Crystal, Symmetry, System, Theory, Remark, Result
ferroelectric orthorhombic HfO₂, -, "O-H pair (Oᵢ–Hᵢ), most stable configuration of each charge state", r²SCAN, not checked against measurements, "lowest principal elastic dipole moment at charge -1 and EF = Ev (positive sign: defect expands the lattice) 7.6 eV; elastic dipole tensor, middle principal component, q = -1, EF at VBM, positive if the defect expands the lattice 13.2 eV; P_max(q = -1, EF = E_VBM), largest eigenvalue of the elastic dipole tensor (positive = expansion) 19.8 eV"
"Zr-doped tetragonal HfO₂ (P42/nmc, 75% cation substitution) with dopants sequentially filling adjacent cation planes perpendicular to the a axis of the polar phase", -, "Zr₂₄Hf₈O₆₄ periodic cell, no epitaxial constraint, relaxed lattice", GGA-PBEsol, not checked against measurements, mean high-frequency relative permittivity 5.49
aqueous-phase Ge–H bond breaking induced by HF₂⁻ in the Ge(SiH₃)F₂–H cluster representing SiGe, -, "associative attack at 1 molar etchant, with 3 more water molecules included explicitly", r²SCAN-D4/SMD//B3LYP-D4, this method missed its lab check; ωB97M-V's barriers for Ge and SiGe are far above those from measured etch rates, Gibbs free energy barrier at 25 °C (largest rise from the reactants or any preceding minimum) 72.0 kJ mol⁻¹; log10(k_Eyring/s⁻¹) per bond at 25 °C with 1 mol/L etchant 0.2
InAs (F-43m) with Zn on 3.12% of the In sites (5.6×10²⁰ cm⁻³), -, "periodic array of neutral dopants, at the undoped r2SCAN+rVV10 lattice, no spin-orbit coupling", r²SCAN, the same calculation in HSE06 missed its lab check, "Burstein–Moss shift of the undoped host at the same hole concentration in the rigid-band approximation 0.396 eV; m_opt (pristine host, rigid-band model, equal hole density) 0.473 m_0; unscreened plasma frequency ħω_p (rigid-band model of the undoped host, same hole density) 1.27 eV"
clean Mo(110) surface, -, "reaction Ru(chd)(CO)3 → Ru(CO)3* + chd* (Ru(chd)(CO)3 = tricarbonyl(1,3-cyclohexadiene)ruthenium), supercell area 1.12 nm², p_gas = 10 Pa", transition-state theory on rev-vdW-DF2//r²SCAN+rVV10, "this method missed its lab check on sticking probabilities; from a constrained structure, not a true saddle; with estimated vibrations", Arrhenius Ea of the reaction from the adsorbed state at 250 °C 0.93 eV; base-10 logarithm of the unimolecular rate constant from the adsorbed state in s⁻¹ at 250 °C 4.1; log10(k_rev/s⁻¹) at 250 °C -0.6; lg of the reactive collision probability at the surface at 250 °C 0.0
sinoite (Si₂N₂O), -, "Ti in an interstitial position, in the energetically most favorable arrangement on its migration route", r²SCAN, a rival form or path lies close; not checked against measurements, "Ω_rel for q = +2 with EF at the valence-band maximum -6.5 Å³; relaxation volume ΔV_rel of the +2 charge state, Fermi energy at the conduction band edge 14.7 Å³"
alpha-quartz SiO₂, -, "Ge-Ge pair (Ge_Si–Ge_Si), q = 0", r²SCAN, -, "Si Bader charge (one atom, 3.8 Å from the defect center) 3.25 e; Si Bader charge (one atom, 3.9 Å from the defect center) 3.25 e; Si Bader charge (one atom, 4.1 Å from the defect center) 3.25 e; O Bader charge (one atom, 4.4 Å from the defect center) -1.63 e; Si Bader charge (one atom, 4.5 Å from the defect center) 3.25 e; O Bader charge (one atom, 4.7 Å from the defect center) -1.63 e"
the gas-phase dissociation CoFCl → CoCl + F, -, -, B2GP-PLYP-D3(BJ)//ωB97X-D3(BJ), not checked against measurements; spin-contaminated; an electronic state is unsure, BDE(0 K) 5.49 eV
wet-etch step in which acid hydrolysis with H₃O⁺(aq) breaks the Si-O bond of SiF₃-OB(OH)₂ (model cluster for borosilicate glass), -, "associative attack at 1 molar etchant, with 3 more water molecules included explicitly", r²SCAN-D4/SMD//B3LYP-D4, "this method missed its lab check; no saddle was found, so a constrained structure stands in for it; probably too high, as the hydronium must stay beside the bond", activation free energy from the separated reactants to the first transition state (Si–O bond formation) at 25 °C 42.9 kJ mol⁻¹
gaseous NiHF, -, name: fluorohydridonickel, B2GP-PLYP-D3(BJ)//ωB97X-D3(BJ), "not checked against measurements; not a one-electron transition, so may not be a spectrum's first strong band", vertical ionization energy 11.75 eV
clean Ru(0001) surface, -, "reaction Ru(cymene)(chd) → Ru(cymene)* + chd* (Ru(cymene)(chd) = (1,3-cyclohexadiene)(p-cymene)ruthenium), lateral cell area: 1.01 nm²", rev-vdW-DF2//r²SCAN+rVV10, r2SCAN+rVV10 missed its lab check on barriers; a higher saddle may lie on the way; crowded by its periodic images; the adsorbed molecule has a nearly broken bond, activation barrier relative to the adsorbed state 0.53 eV
monoclinic Ni₃Sn₄, C2/m, "r²SCAN geometry, b < c < a setting", r²SCAN, -, "ρλ (constant λ, from direction-averaged σ) 14.2 ×10⁻¹⁶ Ω m²"